First-principles data

PBE0-D3(BJ) predicts that the gas-phase reaction AlH2I → AlH2 + I has an Al-I bond distance to the departing ligand in the reactant complex of 2.473 Å, a total Mayer-Wiberg bond order to the leaving ligand of 1.15, a relaxed force constant (1/compliance constant) of the scissile bond of 170 N/m, a sum of Bader atomic charges over the leaving ligand in the reactant of -0.76 e and a D_e to unrelaxed fragments of 383 kJ mol⁻¹.

PBE0-D3(BJ) predicts that the gas-phase reaction AlHI2 → AlHI + I has an Al-I bond distance to the departing ligand in the reactant complex of 2.459 Å, a total Mayer-Wiberg bond order to the leaving ligand of 1.13, a relaxed force constant (1/compliance constant) of the scissile bond of 175 N/m, a sum of Bader atomic charges over the leaving ligand in the reactant of -0.74 e and a D_e to unrelaxed fragments of 365 kJ mol⁻¹.